Calculated properties

When MoI4 on Si-terminated Mo5Si3(110) is calculated with optB88-vdW//rev-vdW-DF2 (remark: the same calculation in rev-vdW-DF2 missed its lab check on binding energies; some starts fell apart, so it may be short-lived), the ΔG_ads (harmonic approximation, 200 °C, 10 Pa) is -2.09 eV, the ΔG_ads (harmonic approximation, 300 °C, 10 Pa) is -1.79 eV and the ΔG_ads (harmonic approximation, 400 °C, 10 Pa) is -1.49 eV. When cyclo[CH(CH2CH3)CH2CH2CH2CH2](ads) on Co(0001) is calculated with r²SCAN+rVV10//rev-vdW-DF2 (remark: the same calculation in rev-vdW-DF2 missed its lab check on binding energies), the ΔG_ads (harmonic approximation, 200 °C, 10 Pa) is 0.36 eV, the ΔG_ads (harmonic approximation, 300 °C, 10 Pa) is 0.62 eV and the ΔG_ads (harmonic approximation, 400 °C, 10 Pa) is 0.87 eV. When CH3CH(CH3)CH3/Al3Sc(111) with mixed Al/Sc termination is calculated with r²SCAN+rVV10//rev-vdW-DF2 (remark: the same calculation in rev-vdW-DF2 missed its lab check on binding energies), the ΔG_ads (harmonic approximation, 200 °C, 10 Pa) is 0.66 eV, the ΔG_ads (harmonic approximation, 300 °C, 10 Pa) is 0.88 eV and the ΔG_ads (harmonic approximation, 400 °C, 10 Pa) is 1.09 eV. We ran optB88-vdW//rev-vdW-DF2 on atomic F adsorbed on Mo/Si-terminated tetragonal MoSi2(110) (remark: the same calculation in rev-vdW-DF2 missed its lab check on binding energies) and found that its ΔG_ads (harmonic approximation, 200 °C, 10 Pa) is -3.94 eV, its ΔG_ads (harmonic approximation, 300 °C, 10 Pa) is -3.74 eV and its ΔG_ads (harmonic approximation, 400 °C, 10 Pa) is -3.53 eV. We ran rev-vdW-DF2 on SiHCl3/Mo(111) (remark: this method missed its lab check on binding energies; some starts fell apart, so it may be short-lived) and found that its ΔG_ads (harmonic approximation, 200 °C, 10 Pa) is 0.44 eV, its ΔG_ads (harmonic approximation, 300 °C, 10 Pa) is 0.67 eV and its ΔG_ads (harmonic approximation, 400 °C, 10 Pa) is 0.90 eV. We ran RPBE//rev-vdW-DF2 on AlHF2 adsorbed on W(110) (remark: the same calculation in rev-vdW-DF2 missed its lab check on binding energies) and found that its ΔG_ads (harmonic approximation, 200 °C, 10 Pa) is -0.68 eV, its ΔG_ads (harmonic approximation, 300 °C, 10 Pa) is -0.43 eV and its ΔG_ads (harmonic approximation, 400 °C, 10 Pa) is -0.18 eV. When AlCl3 on Al-terminated Al3Ti(110) is calculated with r²SCAN+rVV10//rev-vdW-DF2 (remark: the same calculation in rev-vdW-DF2 missed its lab check on binding energies), the ΔG_ads (harmonic approximation, 200 °C, 10 Pa) is -0.89 eV, the ΔG_ads (harmonic approximation, 300 °C, 10 Pa) is -0.65 eV and the ΔG_ads (harmonic approximation, 400 °C, 10 Pa) is -0.40 eV. When Al(acac)Cl2* on Al/Rh-terminated RhAl(110) (acac: acetylacetonate) is calculated with rev-vdW-DF2 (remark: this method missed its lab check on binding energies), the ΔG_ads (harmonic approximation, 200 °C, 10 Pa) is -0.06 eV, the ΔG_ads (harmonic approximation, 300 °C, 10 Pa) is 0.27 eV and the ΔG_ads (harmonic approximation, 400 °C, 10 Pa) is 0.60 eV.